Crystal; Space group; Method; Result
tetragonal BaSrCu4V4O16; I-42d; r2SCAN meta-GGA; "hole mass (in the ab plane) 15 m_e; hole mass (along c) 18 m_e"
AlSnBrCl4; C2/m; r2SCAN+rVV10 shifted to the HSE06 gap; "refractive index at long wavelengths 1.82; electronic permittivity 3.30; refractive index at 589 nm 1.87; birefringence at long wavelengths 0.056; birefringence at 589 nm 0.059; Abbe number 20"
monoclinic CaIn2F8; C2/m; r2SCAN meta-GGA; "hole mass (at 17° from [10−1]) 1.9 m_e; hole mass (at 10° from [101]) 27 m_e; hole mass (along b) 33 m_e"
trigonal FeZnSb2; P-3m1; r2SCAN meta-GGA; resistivity times mean free path along worst axis 22.9 ×10⁻¹⁶ Ω m²